According to r2SCAN+rVV10, EuAg$_{2}$Te$_{2}$ [P$\bar{3}$m1] has a magnetic moment of 1.40 Bohr magnetons per atom.
According to r²SCAN, Ta$_{2}$Co$_{3}$Rh$_{3}$ [Pmmm] has a magnetic moment of 0.43 Bohr magnetons per atom.
According to r²SCAN, CrMnCuAu [I$\bar{4}$m2] has a magnetic moment of 0.04 Bohr magnetons per atom.
At the r²SCAN level, YAg$_{2}$CuF$_{8}$ [P$\bar{1}$] shows a magnetic moment of 0.00 Bohr magnetons per atom.
According to r²SCAN, FeAl [R$\bar{3}$m] has a magnetic moment of 1.15 Bohr magnetons per atom.
At the r²SCAN level, SrGdFe4C4 [P4/mmm] shows a magnetic moment of 0.68 Bohr magnetons per atom.
At the r²SCAN level, Na$_{3}$In$_{3}$RuO$_{8}$ [R$\bar{3}$m] shows a magnetic moment of 0.00 Bohr magnetons per atom.
At the r2SCAN+rVV10 level, CrTa$_{2}$SeS$_{5}$ [Cm] shows a magnetic moment of 0.22 Bohr magnetons per atom.
At the r²SCAN level, Ti$_{5}$Co$_{2}$ZnIn$_{2}$ [P4/mbm] shows a magnetic moment of 0.00 Bohr magnetons per atom.
According to r²SCAN, Na$_{2}$CrVN$_{4}$ [I$\bar{4}$] has a magnetic moment of 0.12 Bohr magnetons per atom.
According to r2SCAN+U, Cr$_{3}$Am(BO$_{3}$)$_{4}$ [C2] has a magnetic moment of 0.75 Bohr magnetons per atom.
According to r2SCAN+U, Mn2(PO4)3 [R-3] has a magnetic moment of 0.06 Bohr magnetons per atom.